First-principles data

monoclinic HfO2 (space group P21/c), Ni on Hf's site, net spin 2 μB at charge 0 and 1 μB at charge -1 by HISS (remark: the spin is unsure; a lower electronic state was found; such values missed their lab check) → classical (Franck-Condon) emission energy for radiative electron capture at charge 0 3.52 eV, vertical defect-to-conduction-band transition energy, initial charge -1 6.43 eV
monoclinic ZrO2 (space group P21/c), Co on Zr's site, net spin 5 μB at charge +2 and 4 μB at charge +1 by HSE (remark: the same atoms are lower as another defect; the spin is unsure; such energies were too low in their lab check) → classical (Franck-Condon) emission energy for radiative electron capture at charge +2 3.68 eV
wurtzite GaN, Mn-vacancy pair (Mn_Ga–V_Ga), total spin moment of 4 μB in the +1 charge state and 5 μB in the 0 charge state by HISS (remark: a lower electronic state was found; the spin is unsure; such values missed their lab check) → classical (Franck-Condon) emission energy for radiative electron capture at charge +1 2.30 eV, vertical defect-to-conduction-band transition energy, initial charge 0 3.84 eV, vertical emission energy for radiative hole capture at charge state 0 0.21 eV, E_abs for hole photoemission to the valence band from q = +1 (vertical) 1.76 eV
monoclinic InGaZnO4 (space group P2/m), Si-vacancy pair (Si_Ga–V_O), with an ordered cation distribution, O site with local environment 2 Ga + 2 Zn, mean neighbour distance 1.99 Å, net spin moment 1 μB when the charge is +2 and 0 μB when it is +1, in a metastable geometry when it is +2 by HISS (remark: one charge is never the lowest (negative U); the pair isn't bound at some charges; such values missed their lab check) → classical (Franck-Condon) emission energy for radiative electron capture at charge +2 0.33 eV, vertical defect-to-conduction-band transition energy, initial charge +1 3.14 eV, vertical emission energy for radiative hole capture at charge state +1 0.90 eV, E_abs for hole photoemission to the valence band from q = +2 (vertical) 3.72 eV
β-Si3N4, N-site P (P_N), N site with Si coordination number 3 and average bond distance 1.74 Å, supercell moment 1 μB for charge -1, 0 μB for charge -2, metastable atomic arrangement for charge -1 by r²SCAN (remark: one charge is never the lowest (negative U); such energies were too low in their lab check) → classical (Franck-Condon) emission energy for radiative electron capture at charge -1 0.85 eV, vertical defect-to-conduction-band transition energy, initial charge -2 2.76 eV, vertical emission energy for radiative hole capture at charge state -2 2.23 eV, E_abs for hole photoemission to the valence band from q = -1 (vertical) 4.14 eV
diamond-cubic Ge (space group Fd-3m), substitutional Se atom (Se_Ge), total spin moment of 1 μB in the +1 charge state and 0 μB in the 0 charge state by DD-r²SCAN (remark: such values missed their lab check) → classical (Franck-Condon) emission energy for radiative electron capture at charge +1 0.21 eV, vertical defect-to-conduction-band transition energy, initial charge 0 0.22 eV, vertical emission energy for radiative hole capture at charge state 0 0.48 eV, E_abs for hole photoemission to the valence band from q = +1 (vertical) 0.50 eV
diamond cubic Si (space group Fd-3m), Sb on Si's site next to interstitial Cl, net spin 1 μB at charge +1 and 0 μB at charge 0, in a metastable form at charge +1 by DD-r²SCAN (remark: it has rearranged away from the named sites; one charge is never the lowest (negative U); the pair isn't bound at some charges; such values missed their lab check) → classical (Franck-Condon) emission energy for radiative electron capture at charge +1 0.55 eV, vertical defect-to-conduction-band transition energy, initial charge 0 0.86 eV, vertical emission energy for radiative hole capture at charge state 0 0.29 eV, E_abs for hole photoemission to the valence band from q = +1 (vertical) 0.60 eV
4H-SiC, Ir interstitial (Ir_i), total spin moment of 0 μB in the +1 charge state and 1 μB in the 0 charge state by HISS (remark: such values missed their lab check) → classical (Franck-Condon) emission energy for radiative electron capture at charge +1 0.98 eV, vertical defect-to-conduction-band transition energy, initial charge 0 2.39 eV, vertical emission energy for radiative hole capture at charge state 0 1.29 eV, E_abs for hole photoemission to the valence band from q = +1 (vertical) 2.70 eV
α-quartz SiO2, O-site Se (Se_O), total spin moment of 2 μB in the +2 charge state and 1 μB in the +1 charge state, with a metastable structure in the +1 charge state by HSE (remark: the spin is unsure; such energies were too low in their lab check) → classical (Franck-Condon) emission energy for radiative electron capture at charge +2 5.09 eV, vertical defect-to-conduction-band transition energy, initial charge +1 7.22 eV, vertical emission energy for radiative hole capture at charge state +1 0.60 eV, E_abs for hole photoemission to the valence band from q = +2 (vertical) 2.73 eV
β-Ga2O3 (space group C2/m), O-site As (As_O), O site with Ga coordination number 3 and average bond distance 1.91 Å, supercell moment 1 μB for charge +2, 0 μB for charge +1, metastable atomic arrangement for charge +1 by HSE (remark: one charge is never the lowest (negative U); such energies were too low in their lab check) → classical (Franck-Condon) emission energy for radiative electron capture at charge +2 0.90 eV, vertical defect-to-conduction-band transition energy, initial charge +1 3.09 eV
α-Al2O3 (space group R-3c), Se on O's site, net spin 1 μB at charge +1 and 0 μB at charge 0 by HISS (remark: one charge is never the lowest (negative U); such values missed their lab check) → classical (Franck-Condon) emission energy for radiative electron capture at charge +1 5.26 eV, vertical defect-to-conduction-band transition energy, initial charge 0 7.79 eV, vertical emission energy for radiative hole capture at charge state 0 1.65 eV, E_abs for hole photoemission to the valence band from q = +1 (vertical) 4.19 eV
zinc-blende Si0.5Ge0.5, B interstitial (B_i), ordered-alloy cell, spin magnetization 1 μB with defect charge 0 and 0 μB with defect charge -1, defect charge 0 taken in a metastable atomic arrangement by HSE (remark: one charge is never the lowest (negative U); such energies were too low in their lab check) → classical (Franck-Condon) emission energy for radiative electron capture at charge 0 0.29 eV, vertical defect-to-conduction-band transition energy, initial charge -1 0.86 eV, vertical emission energy for radiative hole capture at charge state -1 0.24 eV, E_abs for hole photoemission to the valence band from q = 0 (vertical) 0.81 eV